Simulation summary

1. TaNiSi in No. 216: hybrid DFT (HSE06) electronic DOS in a window of about ±0.2 eV centered on the Fermi energy 0.497 states/eV per atom, mean carrier speed at the Fermi energy 5.244 10⁵ m/s, Voigt–Reuss–Hill shear modulus 83.67 GPa, polycrystalline Young's modulus (Hill) 221.0 GPa, elastic constant C11 308.7 GPa, elastic constant C12 153.4 GPa
2. TiMo6 in No. 166: hybrid DFT (HSE06) electronic DOS in a window of about ±0.2 eV centered on the Fermi energy 0.408 states/eV per atom
3. NiZnGa in Imma: DFT (r2SCAN) electronic DOS in a window of about ±0.2 eV centered on the Fermi energy 0.339 states/eV per atom
4. HfTiSe2Te2 in No. 10, +1% uniaxial strain along [010]: rVV10 electronic DOS in a window of about ±0.2 eV centered on the Fermi energy 0.314 states/eV per atom, elastic strain energy 0.436 meV per atom, σ_uniaxial (tensile > 0) 0.516 GPa
5. CoZn3 in No. 139: WC electronic DOS in a window of about ±0.2 eV centered on the Fermi energy 0.552 states/eV per atom, mean carrier speed at the Fermi energy 3.714 10⁵ m/s
6. Au4Si in No. 121, -1.5% uniaxial strain along [110]: DFT-PBEsol electronic DOS in a window of about ±0.2 eV centered on the Fermi energy 0.126 states/eV per atom, elastic strain energy 0.414 meV per atom, σ_uniaxial (tensile > 0) -0.584 GPa
7. Ta3C2 in No. 164: DFT (LDA) electronic DOS in a window of about ±0.2 eV centered on the Fermi energy 0.530 states/eV per atom
8. Ir2InPb in No. 123, on the lattice of Ir2InGa: AM05 electronic DOS in a window of about ±0.2 eV centered on the Fermi energy 0.325 states/eV per atom
9. Cu3AsSe4 in No. 215, at 1.5 GPa: DFT (r2SCAN) electronic DOS in a window of about ±0.2 eV centered on the Fermi energy 0.343 states/eV per atom
10. Ta2P3 in No. 187: LAK electronic DOS in a window of about ±0.2 eV centered on the Fermi energy 0.617 states/eV per atom
11. PdNiCuSi in No. 119: hybrid DFT (HSE06) electronic DOS in a window of about ±0.2 eV centered on the Fermi energy 0.317 states/eV per atom, mean carrier speed at the Fermi energy 8.156 10⁵ m/s
12. GaAl4N2As3 in No. 160, +0.75% biaxial strain in the (0001) plane: DFT (LDA) electronic DOS in a window of about ±0.2 eV centered on the Fermi energy 0.056 states/eV per atom, elastic strain energy 1.111 meV per atom, avg. in-plane stress (+ = tension) 1.387 GPa
13. Ba2ErPO6 in No. 225: hybrid DFT (HSE06) (remark: doubtful: the run may have ended in a false, metastable or unconverged electronic or spin state) electronic DOS in a window of about ±0.2 eV centered on the Fermi energy 0.715 states/eV per atom, electron spin polarization in an energy window around EF -100 %
14. V6PtAl in No. 200: HSE12s electronic DOS in a window of about ±0.2 eV centered on the Fermi energy 0.635 states/eV per atom
15. Co3ZnC in Pm-3m: DFT-PBEsol electronic DOS in a window of about ±0.2 eV centered on the Fermi energy 0.793 states/eV per atom, electron spin polarization in an energy window around EF -50.70 %, largest on-site spin moment 0.364 Bohr magnetons
16. WRuCo2 in P4/mmm: DFT (r2SCAN) electronic DOS in a window of about ±0.2 eV centered on the Fermi energy 0.637 states/eV per atom, mean carrier speed at the Fermi energy 3.567 10⁵ m/s, Voigt–Reuss–Hill shear modulus 176.8 GPa, polycrystalline Young's modulus (Hill) 446.1 GPa, elastic constant C11 479.1 GPa, elastic constant C12 273.4 GPa
17. HfZr3Ag2 in No. 99: HISS electronic DOS in a window of about ±0.2 eV centered on the Fermi energy 0.332 states/eV per atom
18. SrCoSi6 in No. 123, on the lattice of SrCoAl6: DFT-PBEsol (remark: doubtful: a control may not isolate what it is meant to, or may not be quite as described) electronic DOS in a window of about ±0.2 eV centered on the Fermi energy 0.343 states/eV per atom
19. Sn2S2SeTe in No. 156: DFT (LDA) electronic DOS in a window of about ±0.2 eV centered on the Fermi energy 0.287 states/eV per atom
20. PtCoO2 in R-3m: vdW-DF-C09 (remark: doubtful: the average over energy may be far from the value at the Fermi level itself, and can even change the other way) electronic DOS in a window of about ±0.2 eV centered on the Fermi energy 0.194 states/eV per atom
21. Ta4Au in No. 87, +2% biaxial strain in the (110) plane: vdW-DF3-opt2 electronic DOS in a window of about ±0.2 eV centered on the Fermi energy 0.879 states/eV per atom, elastic strain energy 10.67 meV per atom, avg. in-plane stress (+ = tension) 4.887 GPa
22. BaCrNiAs2 in No. 119, at 16 GPa: PBEsol+SOC electronic DOS in a window of about ±0.2 eV centered on the Fermi energy 0.517 states/eV per atom, largest on-site spin moment 1.897 Bohr magnetons, maximum absolute site-resolved orbital moment m_orb 0.015 Bohr magnetons
23. MgPd5 in No. 65, +1.2% biaxial strain in the (001) plane: DFT (r2SCAN) electronic DOS in a window of about ±0.2 eV centered on the Fermi energy 0.977 states/eV per atom, elastic strain energy 1.994 meV per atom, avg. in-plane stress (+ = tension) 1.482 GPa
24. V7W in I4/mmm: DFT-PBEsol electronic DOS in a window of about ±0.2 eV centered on the Fermi energy 1.530 states/eV per atom, Voigt–Reuss–Hill shear modulus 48.30 GPa, polycrystalline Young's modulus (Hill) 134.7 GPa, elastic constant C11 270.7 GPa, elastic constant C12 206.6 GPa, elastic constant C13 156.4 GPa
25. AgCuPS4 in No. 82, -4.5% biaxial strain in the (001) plane: AM05 electronic DOS in a window of about ±0.2 eV centered on the Fermi energy 0.909 states/eV per atom
26. ZrRh2Cu in Fm-3m: r²SCAN-L electronic DOS in a window of about ±0.2 eV centered on the Fermi energy 0.854 states/eV per atom, mean carrier speed at the Fermi energy 2.852 10⁵ m/s
27. Ba2Ga3Sn in No. 25: PBEsol+D3(BJ) electronic DOS in a window of about ±0.2 eV centered on the Fermi energy 0.544 states/eV per atom
28. BaLaIn2 in No. 123: OFR2 electronic DOS in a window of about ±0.2 eV centered on the Fermi energy 0.664 states/eV per atom, mean carrier speed at the Fermi energy 4.334 10⁵ m/s
29. TiNb2RuN4 in P-3m1, on the lattice of TiMo2RuN4: hybrid DFT (HSE06) electronic DOS in a window of about ±0.2 eV centered on the Fermi energy 0.495 states/eV per atom
30. ZrSnS2Se2 in No. 6, at 6 GPa: rVV10 electronic DOS in a window of about ±0.2 eV centered on the Fermi energy 0.200 states/eV per atom
31. PtCu2 in No. 63: DFT (r2SCAN) electronic DOS in a window of about ±0.2 eV centered on the Fermi energy 0.332 states/eV per atom
32. WRuIr2 in No. 119, on the lattice of WRuNi2: DFT-PBEsol electronic DOS in a window of about ±0.2 eV centered on the Fermi energy 0.618 states/eV per atom, mean carrier speed at the Fermi energy 5.808 10⁵ m/s